Task: estimate the DFT (r2SCAN) result for Cu2CaBS4 in I-42m, no. 121.
Answer: absorption of a small sphere in water (400 to 700 nm) 4.0 μm²/μm³ and absorption of a small sphere in water (700 to 1350 nm) 15 μm²/μm³